First-principles data

According to HSE, a technetium-for-gallium substitution in wurtzite GaN (charge +2, spin 1, about C3v symmetry, nucleus: Ga with 4 N at 1.94 to 1.96 Å, 5.53 Å from the atom with the most spin, mean of 3 alike) (remark: the isotropic part lacks core polarization) has a ⁶⁹Ga principal hyperfine coupling constant (smallest in magnitude) of 0.75 MHz, a middle principal value of A(⁶⁹Ga) by magnitude of 0.76 MHz and a ⁶⁹Ga principal hyperfine coupling constant (largest in magnitude) of 1.18 MHz. At the HSE level, a lithium-for-gallium substitution complexed with a lithium interstitial defect in monoclinic Ga2O3 (charge 0, spin 1/2, on the Ga site with 4 O at a mean 1.84 Å, about C1 symmetry, nucleus: Ga with 4 O at 1.82 to 1.86 Å, 3.31 Å from the atom with the most spin) (remark: a lower, rearranged state exists; the isotropic part lacks core polarization) shows a ⁶⁹Ga principal hyperfine coupling constant (smallest in magnitude) of -15.6 MHz, a middle principal value of A(⁶⁹Ga) by magnitude of -16.9 MHz and a ⁶⁹Ga principal hyperfine coupling constant (largest in magnitude) of -17.2 MHz.